| crystal | system | theory | remark | infrared intensity gained (per cell, as that of one line of the same height) [km/mol] |
|---|---|---|---|---|
| α-cristobalite SiO$_{2}$(101) surface with 4.9 single silanol groups per nm² | gain peak (mostly the antisymmetric C-H stretch of CH3 bonded to N) in the infrared difference spectrum (after less before, reacting groups only, field normal to the surface, 20 cm-1 line width) of the step O-SiMe3* + SiH(NMe2)3 → O-SiH(NMe2)2* + SiMe3(NMe2) (earlier: SiMe3(NMe2) binds at O-H and loses NMe2 as HNMe2), in-plane cell area of 1.6 nm² | r²SCAN+rVV10 | not checked against measurements; the product may have lower forms | 47 |